Q: What does r²SCAN+rVV10 give for the reaction O-SiMe3* + ZrCl4 → O-ZrCl3* + SiMe3Cl (inhibitor's displacement; following O-H* + SiMe3(NMe2) → O-SiMe3* + HNMe2; the grafted Si is bonded to one O of the surface) on silanol-terminated SiO$_{2}$(101) in the α-cristobalite structure, α$_{OH}$ = 4.9 OH/nm² (single silanols only) (1.63 nm² slab cell) (remark: not checked against measurements; a higher saddle may lie on the way)?
A: The barrier height referenced to the adsorbed state is 1.81 eV, the TS energy vs. separated reactants is 0.71 eV, the reverse barrier from the adsorbed products is 1.51 eV and the energetic span δE, max(E$_{j}$ − E$_{i}$) with state j after state i, desorption included is 1.81 eV.

Task: estimate the r²SCAN+rVV10 result for the etch step (*Ge)2(*SiH)SiF + HF(g) + H2O(g) → (*Ge)(*SiH)SiF2 + *GeH + H2O(g) (HF breaking the Si-Ge back bond, with H2O as the proton's relay; Ge in place of two of the site's Si neighbours) on (2×1)-reconstructed Si(100) carrying one H on every dimer atom (lateral cell area of 1.18 nm²) (remark: this method missed its lab check on barriers; a higher saddle may lie on the way; the saddle covers only a later part of the step).
Answer: E(TS) − E(adsorbed state) 1.02 eV and E$_{TS}$ relative to the separated reactants 0.12 eV

Task: estimate the HSE06-D3(BJ)//r²SCAN+rVV10 result for the reaction N-H* + SiH3(nBu) → N-SiH2(nBu)* + H2 (SiH3(nBu) = butylsilane) on amorphous Si$_{3}$N$_{4}$ with surface densities of 4.3 NH$_{2}$ and 4.3 NH per nm² (lateral cell area: 1.16 nm²) (remark: r2SCAN+rVV10 missed its lab check on barriers; its edge-sharing tetrahedra may be unusually reactive; one patch of a glass that a learned potential made; the slab has a lower form).
Answer: surface reaction barrier starting from the adsorbed state 1.55 eV and apparent activation energy relative to the separated reactants 0.74 eV